Computed values

Fe3GaAs2 [R-3m] by r²SCAN -> heat of formation 0.04 eV atom⁻¹
Lu2RuO6 [I4_1/acd] by r²SCAN -> heat of formation -2.53 eV atom⁻¹
α-germanium selenide [Pnma] by r²SCAN+rVV10 -> heat of formation -0.21 eV atom⁻¹; vs expt.: formation enthalpy = -50.3 kJ/mol (298.15 K, fluorine combustion calorimetry)
Pt2IrO6 [P2/m] by r²SCAN -> heat of formation -0.72 eV atom⁻¹